Computed values

We ran PBE0-D3(BJ)/SMD//B3LYP-D4 on the oxidation of the In–As bond in the InAs cluster model In(OH)2(H2O)-AsH2 by H2O2 in aqueous solution (with 3 extra water molecules treated explicitly, 1 mol L⁻¹ etchant, oxidation via a multistep mechanism) (remark: this method missed its lab check; includes the metal's uptake of water; the metal may hold too few waters) and found that its Gibbs energy of the intermediate relative to the separated reactants (with the bond whole and no new group other than water on the metal after the oxidant has split, 25 °C) is -262.0 kJ/mol and its free energy of the second transition state (In–As bond breaking) relative to the isolated reactants at 25 °C is -248.3 kJ mol⁻¹.